First-principles data

According to PBEsol ΔSCF on r²SCAN+rVV10 geometries, an O atom (in H3OSi; bonded to H and Si; accepting an H bond from O, donating an H bond to O) of the adsorbed product of the step O-SiH2I* + H2O → O-SiH2(OH)* + HI (earlier: SiH2I2 binds at O-H and loses I as HI) on amorphous SiO2 with 4.1 OH per nm² (coverage 0.69 per nm²) (remark: its lab check passed, but had no case like this; one small patch, and a learned potential made the glass; the surface is metastable, as it has a lower form; the product may have lower forms) has an O 1s core ionization energy (relative to the vacuum level of the surface with no adsorbate, calibrated using one experimental peak) of 538.35 eV and an oxygen 1s core-electron binding energy shift (ΔCEBE) from the same level in the substrate of 0.19 eV. At the r²SCAN ΔSCF on r²SCAN+rVV10 geometries level, a surface O atom (bonded to 2 Hf, and to Si of the adsorbate; accepting an H bond from O; 0.1 Å below the adsorbate-free surface's top heavy atom) beside reacted SiMe3Cl (split into C3H9Si (on O) and Cl (on Hf)) on hydroxyl-covered monoclinic HfO<sub>2</sub>(001) with a bridging OH density of 7.6 × 10¹⁴ cm⁻² (adsorbed at a surface density of 0.95 × 10¹⁴ per cm²) (remark: its lab check passed, but had no case like this; other products may be lower) shows an O 1s core ionization energy (relative to the vacuum level of the surface with no adsorbate, calibrated using one experimental peak) of 536.22 eV, an oxygen 1s core-electron binding energy shift (ΔCEBE) from the same level in the substrate of 0.92 eV, an O 1s XPS shift due to initial-state effects, measured from the substrate's own peak of 0.45 eV and a final-state term of ΔE<sub>B</sub>(O 1s) relative to the substrate peak of 0.47 eV.